Simulation summary

According to HSE06 on r2SCAN geometries, F-43m 3C-SiC with Ti impurities filling 6.25% of the C sites (N_Ti = 3.0×10²¹ cm⁻³) (periodic array of neutral dopants, at the undoped r2SCAN lattice, site symmetry 3m, no spin-orbit coupling) (remark: not checked against measurements; the valence band edge is ill-defined) has a computed mean energy of the lowest Ti d level in the gap (above the valence band edge) of 1.16 eV, a computed bottom of the lowest Ti d level in the gap (above the valence band edge) of 0.91 eV, a computed top of the lowest Ti d level in the gap (above the valence band edge) of 1.49 eV, a filling of the lowest Ti d level in the gap of 100 % and a share on Ti of the lowest Ti d level in the gap of 45 %.